crystal & space group & system & theory & remark & result & experiment \\
\hline
a-Ga$_2$O$_3$ & - & O atom (bonded to 3 Ga; 2.43 Å from the defect) at an O vacancy (charge +2; the missing O was bonded to 4 Ga; nearest metals Ga at 1.9 Å, Ga at 2.1 Å, Ga at 2.4 Å, Ga at 2.6 Å and Ga at 3.1 Å) & r²SCAN & such values missed their lab check; a learned potential made the glass & quadrupole coupling C_Q of ¹⁷O 6.32 MHz; field-gradient asymmetry η 0.60 & - \\
tetragonal Al$_3$Ru$_2$ & I4/mmm & ruthenium self-interstitial & r²SCAN & this method missed its lab check on diffusion in compounds; a lower path may exist; uses lower magnetic states in which it wasn't relaxed & migration barrier (in the basal plane) 0.26 eV; activation energy of diffusion, formation plus migration (in the basal plane, stoichiometric crystal at 300 °C) 6.65 eV; migration barrier (along c) 0.37 eV; activation energy of diffusion, formation plus migration (along c, stoichiometric crystal at 300 °C) 6.76 eV & - \\
gas-phase reaction GaCl2(OiPr) → GaCl2 + OiPr & - & - & PBE0-D3(BJ) & - & Ga-O distance to the leaving ligand in the reactant 1.750 Å; total Wiberg-Mayer bond order to the leaving ligand 0.88; relaxed force constant of the bond that breaks 408 N/m; Bader charge on the leaving ligand in the reactant -0.58 e; electronic dissociation energy to unrelaxed fragments 364 kJ/mol & - \\
Ta at the coincidence interface of Ru(0001) with N-terminated TiN(111) & - & one solute atom per 1.01 nm², matched at 16:13 surface cells, rotated by 13.9°, TiN strained by 0.3% and 0.3% & GGA-PBEsol & the same calculation in r2SCAN missed its lab check; an idealized interface, with no sites tried inside the TiN & Rice-Wang change in the work of separation per solute atom (negative if embrittling) (solute on the Ru fracture surface) 1.54 eV & - \\
geminal-silanol-terminated α-quartz SiO$_2$(0001) (9.7 OH nm⁻²) & - & etch step (*O)Si(OH)3 + H2O(g) + NH3(g) → *OH + NH3(g) + Si(OH)4(g) (H2O breaking the last Si-O back bond, with NH3 as the proton's relay; once the site has reacted with 1 H2O), lateral cell size: 1.44 nm² & RPBE//r2SCAN+rVV10 & not checked against measurements; other bonds change too & reaction energy (from the separated reactants to the separated products) -0.14 eV; reaction energy (from the separated reactants to the adsorbed products, before desorption) -0.49 eV; desorption energy of both gaseous products 0.35 eV & - \\
gas-phase ligand exchange Pt(CH3)3Cp + AlH3 → PtH(CH3)2Cp + AlH2(CH3) & - & - & ωB97M-V//ωB97X-D3(BJ) & - & Eckart tunneling factor at the highest transition state (100 °C) 1.1; Eckart tunneling factor at the highest transition state (200 °C) 1; Eckart tunneling factor at the highest transition state (300 °C) 1; Eckart tunneling factor at the highest transition state (400 °C) 1 & - \\
orthorhombic ZrSi$_2$ & Cmcm & (110)-oriented surface, outer planes as cut: Zr/Si/Si/Si at depths of 0.0/0.5/1.2/1.6 Å, axes: 3.7 × 14.8 × 3.7 Å & rev-vdW-DF2 & not checked against measurements & work function 3.5 eV & ZrSi2 (Cmcm): work function = 3.95 eV \\
SiHF(ads) → SiH(ads) + F(ads) on CoSi(100) with mixed Co/Si termination & - & - & rev-vdW-DF2 & - & F-Si distance in the transition state (breaking bond) 1.99 Å; magnitude of the transition state's imaginary frequency (rigid slab) 102 cm-1; net Bader charge on the adsorbate in the transition state -0.27 e; zero-point correction to the forward barrier -0.02 eV & - \\